Computed values

Q: What does PBE+D3(BJ) give for a nanosheet of LaI2 in I4/mmm, tetragonal (2L)?
A: The density of states within about 0.2 eV of the Fermi energy is 0.381 states/eV per atom.

Task: estimate the PBEsol result for Cd8TeSe7 in P3m1.
Answer: volume per atom 29.4 Å^3/atom